Computed values

1. Mo (bcc) grain boundary (Σ3, twist, (110) plane) with Mn solute, on the Mo site under the strongest compression, 1 solute/0.84 nm²: DFT (r2SCAN) (remark: this method missed its lab check) E_seg vs. substitutional solute in bulk Mo (E_seg < 0: segregation favored) 0.09 eV